When a Ga atom (bonded to 4 O; 3.39 Å from the defect) at interstitial H (charge -1; as H on metal; nearest metals Zn at 1.8 Å, In at 2.0 Å, Zn at 2.1 Å, Ga at 3.1 Å and Ga at 3.4 Å) in amorphous InGaZnO4 cooled from the melt at 3 K/ps is calculated with LAK on r2SCAN geometries (remark: such values missed their lab check; a learned potential made the glass; usually not the lowest form at this charge; includes a lasting rearrangement of the glass), the NQCC C_Q for Ga-71 is -16.1 MHz.